First-principles data

1. FeIr2Pt (I-4m2, No. 119): PET-OMat-S (machine-learned potential) B0 177 GPa
2. AgZnCdGaTe4 (Pm, No. 6): vdW-DF2 B0 29 GPa
3. Hg3CdTe4 (Pc, No. 7): PET-MAD-S 1.6+D3(BJ) (machine-learned potential) B0 41 GPa
4. Au2Ag3Zn6 (C2/m, No. 12): GGA-PBEsol B0 106 GPa
5. Ta6Nb5 (C2/m): GGA-PBEsol B0 196 GPa
6. Sn2SSe3 (Cm, No. 8): rVV10 B0 35 GPa
7. Au2GeSb (Pmmn, No. 59): GGA-PBEsol B0 101 GPa
8. Zr2Co3Al (P63/mmc, No. 194): EAM (force field) B0 137 GPa
9. YScZr6Cu4 (I4mm, No. 107): HSE B0 93 GPa
10. Hf3Mn2Pd (P4/mmm, No. 123): GGA-PBEsol B0 176 GPa
11. InGa3Al2N3AsP2 (P1, No. 1): PET-OMat-S (machine-learned potential) B0 89 GPa
12. Sc4HfN4 (I4/m): PET-OMat-S (machine-learned potential) B0 163 GPa